DFT results

r²SCAN gives MgZn4SSe4 (space group I-4m2) (uniaxial strain ε = -1% along [001]) (remark: without LO-TO splitting) an ω_max(Γ) of 347 1/cm.
PBEsol gives Cd3HgS2Te2 (space group P3m1) (remark: without LO-TO splitting) an ω_max(Γ) of 273 1/cm.